{"formula": "LaAuGa5", "sg": "P4/mmm", "xc": "WC", "electronic density of states near the Fermi level (within about 0.4 eV) [states/eV per atom]": 0.407}
{"formula": "Ge4 Ni4 Sr3", "sg": "I-43m", "case": "neutral Ge-on-Ni antisite defect, supercell size: 33 atoms", "xc": "optB86b-vdW", "electronic density of states near the Fermi level (within about 0.4 eV) [states/eV per atom]": 0.573}
{"formula": "C1 Hf6 N1", "sg": "P312", "xc": "HSE06", "electronic density of states near the Fermi level (within about 0.4 eV) [states/eV per atom]": 0.421}
{"formula": "Ag4 Ga1 Mg4 Zn7", "sg": "C2", "case": "distant dopant pair", "xc": "r2SCAN", "electronic density of states near the Fermi level (within about 0.4 eV) [states/eV per atom]": 0.280}
{"formula": "Pd1 Se2", "sg": "Pa-3", "case": "Ge at the Pd position, 1/8 substitution", "xc": "HSE06", "electronic density of states near the Fermi level (within about 0.4 eV) [states/eV per atom]": 0.437}
{"formula": "fcc Pt", "case": "Pb substitutional, 1/27 substitution", "xc": "AM05", "electronic density of states near the Fermi level (within about 0.4 eV) [states/eV per atom]": 1.389}
{"formula": "CV2", "sg": "Pbcn", "xc": "r²SCAN+D3(BJ)", "electronic density of states near the Fermi level (within about 0.4 eV) [states/eV per atom]": 0.574}
{"formula": "Al2 Cu1 O4", "sg": "Fddd", "xc": "PBEsol", "electronic density of states near the Fermi level (within about 0.4 eV) [states/eV per atom]": 0.485, "DOS spin polarization near EF [%]": -70.14, "maximum site-projected spin moment [μ_B]": 0.632}